K2Te (Fm-3m), Sb on Te's site / r²SCAN+rVV10 with HSE06 band edges / ZPL energy for hole capture by the -1 charge state 1.96 eV / Franck–Condon shift for hole capture at charge -1 0.37 eV / average vibrational quantum for hole capture by a center of charge -1 16 meV / lower limit on the Huang–Rhys factor for hole capture by a center of charge -1 23.3 / classical nonradiative hole-trapping barrier (defect charge -1 before capture) 1.68 eV / E_em (radiative h⁺ capture, initial charge -1) 1.58 eV
InP, complex formed by an indium-site vacancy and a sulfur dopant on a phosphorus site / r2SCAN (remark: S_P–v_In(+1) can rearrange into a lower defect; S_P–v_In can rearrange into a lower defect) / (+/0) CTL above the VBM -0.11 eV